[DFT-r2SCAN] Ti2Fe3Si (space group R-3m, No. 166): calculated density = 6.23 g/cm^3, energy relative to competing phases = 16 meV per atom, cohesive energy of the solid = 5.14 eV/atom, DOS at the Fermi level = 0.35 per eV per atom
[DFT-PBE] Rb2MnI6 (space group P-3m1, No. 164): max. atomic moment = 3.23 μB, magnetization = 0.00 T, magnetic energy difference ΔE = E_other − E_FM (lowest-energy other order) = -9 meV per magnetic atom
[r2SCAN+U with independent particles and HSE06's gap] FeS2O6F2 (space group C2, No. 5), gap: HSE06, wavelength: 589, thickness: 500: electronic contribution to the relative permittivity at the independent-particle level = 2.43
[DFT-PBE] V3Pd2H3 (space group I4/mmm): magnetic moment = 0.00 μB/atom
[DFT-r2SCAN] Cs4Rb2Np2O9 (space group R-3m, No. 166): max. atomic moment = 1.04 μB, magnetization = 0.00 T, magnetic energy difference ΔE = E_other − E_FM (lowest-energy other order) = -15 meV per magnetic atom
[DFT-PBEsol] Sc2TiIr5B2 (space group P4/mbm, No. 127): enthalpy of formation = -0.90 eV/atom
[DFT-PBE] lanthanum(II) bromide (LaBr2) (space group P63/mmc, No. 194): calculated density = 4.24 g/cm^3, energy relative to competing phases = 4 meV per atom, cohesive energy of the solid = 4.15 eV/atom
[r2SCAN+rVV10] K4SeS2 (space group R-3m, No. 166): static ε_r = 14.1
[DFT-PBE] spinel cadmium dichromium tetraoxide (space group Fd-3m, No. 227): max. atomic moment = 2.38 μB, magnetization = 0.00 T, magnetic energy difference ΔE = E_other − E_FM (lowest-energy other order) = -14 meV per magnetic atom
[DFT-PBE] LaPt5As (space group P4/mmm, No. 123): enthalpy of formation = -0.58 eV/atom
[r2SCAN+U] YbCrTeO6 (space group P-31c, No. 163): volume per atom = 12.0 A^3/atom
[DFT-HSE06] Ra2TiTaO6 (space group Fm-3m, No. 225): max. atomic moment = 0.69 μB, magnetization = 0.00 T, magnetic energy difference ΔE = E_other − E_FM (lowest-energy other order) = -60 meV per magnetic atom
[DFT-r2SCAN] Au2PdSn (space group Pmmn, No. 59): enthalpy of formation = -0.19 eV/atom
[DFT-r2SCAN] W2Fe3Si (space group P63/mmc, No. 194), non-spin-polarized: calculated VBM–CBM gap = 0.00 eV
[DFT-PBE] Ti2VB3H3 (space group P-3m1, No. 164): calculated VBM–CBM gap = 0.00 eV
[r2SCAN+rVV10] barium disilicate (BaSi2O5) (space group P-3, No. 147): shear modulus = 18 GPa, elastic modulus (E) = 48 GPa